Calculated properties

According to MACE-MPA-0 (machine-learned potential), the manganese iron cobalt arsenide MnFeCo2As2 in Pmc21 has a shear modulus (Hill average) of 53.73 GPa, a Young's modulus (Hill average) of 143.0 GPa, a Poisson's ratio (Hill average) of 0.331, a longitudinal speed of sound in a polycrystal of 5.125 km/s, a transverse speed of sound in a polycrystal of 2.577 km/s and an elastic Debye temperature of 366.4 K.
At the PET-OMat-S (machine-learned potential) level, the strontium chromium tantalum oxide Sr2CrTaO6 in P4/mbm (remark: not the ground state) shows a shear modulus (Hill average) of 95.56 GPa, a Young's modulus (Hill average) of 235.8 GPa, a highest zone-centre vibration of the computed cell of 858.2 cm⁻¹, an energy relative to the I4/m order of 33.20 meV/atom, a Poisson's ratio (Hill average) of 0.234 and a longitudinal speed of sound in a polycrystal of 6.467 km/s.
At the CHGNet 0.3.0 (machine-learned potential) level, the potassium beryllium arsenide KBe4As3 in P4/mmm shows a shear modulus (Hill average) of 11.35 GPa, a Young's modulus (Hill average) of 30.82 GPa, an elastic constant C11 of 67.90 GPa, an elastic constant C12 of 24.81 GPa, an elastic constant C13 of 26.80 GPa and an elastic constant C33 of 41.52 GPa.
At the PET-OMat-S (machine-learned potential) level, MgSnPAs in I212121 shows a shear modulus (Hill average) of 25.42 GPa, a Young's modulus (Hill average) of 64.97 GPa, a Poisson's ratio (Hill average) of 0.278, a longitudinal speed of sound in a polycrystal of 4.649 km/s, a transverse speed of sound in a polycrystal of 2.578 km/s and an elastic Debye temperature of 284.9 K.